Calculated properties

When a neutral Sr interstitial in SrCrF4 (I4/mcm) (24-atom cell, from the pure elements) is calculated with LAK (remark: doubtful: it includes the strain energy of another functional's geometry), the formation enthalpy is 1.76 eV.